amorphous InGaZnO4 of low density (5.53 g/cm³), Zn atom (bonded to 4 O; 1.99 Å from the defect) at an O vacancy (charge +2; the missing O was bonded to 2 In, 1 Ga and 1 Zn; nearest metals Ga at 2.0 Å, Zn at 2.0 Å, In at 2.2 Å, In at 2.7 Å and In at 2.8 Å) by HSE06 on r2SCAN geometries (remark: such values missed their lab check; a learned potential made the glass) => quadrupole coupling C_Q of ⁶⁷Zn 22.6 MHz
a-GaZnO (Ga:Zn = 1:5), Zn atom (bonded to 4 O; 2.89 Å from the defect) at an O vacancy (charge +2; the missing O was bonded to 4 Zn; nearest metals Zn at 2.1 Å, Zn at 2.3 Å, Zn at 2.3 Å, Zn at 2.4 Å and Zn at 2.9 Å) by HSE06 on r2SCAN geometries (remark: such values missed their lab check; a learned potential made the glass) => quadrupole coupling C_Q of ⁶⁷Zn -21.2 MHz
amorphous phase of In-Ga-Zn-O with 2:1:2 cation stoichiometry, Zn atom (bonded to 4 O; 3.39 Å from the defect) at interstitial H (charge +1; as a hydroxyl; nearest metals In at 2.6 Å, In at 2.7 Å, Zn at 2.7 Å, Zn at 2.8 Å and Zn at 3.0 Å) by HSE06 on r2SCAN geometries (remark: such values missed their lab check; a learned potential made the glass) => quadrupole coupling C_Q of ⁶⁷Zn 24.9 MHz
a-InZnO (In:Zn = 1:3), Zn atom (bonded to 4 O; 2.81 Å from the defect) at an O vacancy holding one H (charge -1; as H on metal; the missing O was bonded to 1 In and 3 Zn; nearest metals Zn at 1.5 Å, Zn at 1.8 Å, In at 2.0 Å, Zn at 2.5 Å and Zn at 3.1 Å) by LAK on r2SCAN geometries (remark: such values missed their lab check; a learned potential made the glass; it may ionize in a larger cell; metals trap two of the electrons, and in HSE06 such forms are almost never as stable as charge +1) => quadrupole coupling C_Q of ⁶⁷Zn 36.7 MHz
a-InZnO (In:Zn = 1:5), Zn atom (bonded to 5 O; 3.56 Å from the defect) at an O vacancy holding two H (charge 0; as two H on metals; the missing O was bonded to 1 In and 3 Zn; nearest metals Zn at 2.0 Å, Zn at 2.1 Å, In at 2.4 Å, Zn at 2.6 Å and Zn at 2.6 Å) by LAK on r2SCAN geometries (remark: such values missed their lab check; a learned potential made the glass) => quadrupole coupling C_Q of ⁶⁷Zn 19.4 MHz
amorphous phase of In-Ga-Zn-O with 1:1:2 cation stoichiometry, Zn atom (bonded to 4 O; 2.59 Å from the defect) at an O vacancy holding two H (charge +2; as one H on metal and a hydroxyl; the missing O was bonded to 2 In and 2 Zn; nearest metals In at 2.0 Å, Zn at 2.5 Å, In at 2.8 Å, Zn at 3.1 Å and Zn at 3.5 Å) by LAK on r2SCAN geometries (remark: such values missed their lab check; a learned potential made the glass) => quadrupole coupling C_Q of ⁶⁷Zn -19.2 MHz
amorphous phase of In-Ga-Zn-O with 4:2:3 cation stoichiometry, Zn atom (bonded to 4 O; 3.05 Å from the defect) at interstitial H (charge -1; as a hydroxyl; nearest metals In at 2.6 Å, In at 2.7 Å, In at 3.0 Å, Zn at 3.0 Å and In at 3.2 Å) by LAK on r2SCAN geometries (remark: such values missed their lab check; a learned potential made the glass; metals trap two of the electrons, and in HSE06 such forms are almost never as stable as charge +1) => quadrupole coupling C_Q of ⁶⁷Zn -29.2 MHz
amorphous phase of In-Ga-Zn-O with 1:1:4 cation stoichiometry, Zn atom (with a share of the trapped electrons; neighbours O at 2.03, 2.03 and 2.04 Å; nearest metal Zn at 2.67 Å; 1.66 Å from the defect) at an O vacancy holding one H (charge -1; as H on metal; the missing O was bonded to 1 Ga and 2 Zn; nearest metals Zn at 1.6 Å, Zn at 1.7 Å, Zn at 2.1 Å, Zn at 2.2 Å and Zn at 3.3 Å) by LAK on r2SCAN geometries (remark: such values missed their lab check; a learned potential made the glass; it may ionize in a larger cell; metals trap two of the electrons, and in HSE06 such forms are almost never as stable as charge +1; includes a lasting rearrangement of the glass) => quadrupole coupling C_Q of ⁶⁷Zn 19.5 MHz, field-gradient asymmetry η 0.12
amorphous phase of In-Ga-Zn-O with 2:2:1 cation stoichiometry, Zn atom (bonded to 4 O at 1.94 to 2.09 Å), non-defective cell, melt-quench realization 4 by r2SCAN with semicore states (remark: such values missed their lab check; a learned potential made the glass) => quadrupole coupling C_Q of ⁶⁷Zn -21.5 MHz
amorphous phase of In-Ga-Zn-O with 1:3:2 cation stoichiometry, Zn atom (bonded to 4 O; 2.67 Å from the defect) at interstitial H (charge +1; as a hydroxyl; nearest metals Zn at 2.4 Å, In at 2.4 Å, Zn at 2.5 Å, Zn at 2.7 Å and Zn at 2.7 Å) by HSE06 on r2SCAN geometries (remark: such values missed their lab check; a learned potential made the glass) => quadrupole coupling C_Q of ⁶⁷Zn -21.3 MHz
amorphous phase of In-Ga-Zn-O with 1:3:6 cation stoichiometry, Zn atom (bonded to 5 O; 3.65 Å from the defect) at interstitial H (charge +1; as a hydroxyl; nearest metals Zn at 2.4 Å, Zn at 2.5 Å, Zn at 2.5 Å, Zn at 2.6 Å and Ga at 2.8 Å) by DFT-r2SCAN (remark: such values missed their lab check; a learned potential made the glass) => quadrupole coupling C_Q of ⁶⁷Zn -14.0 MHz, field-gradient asymmetry η 0.78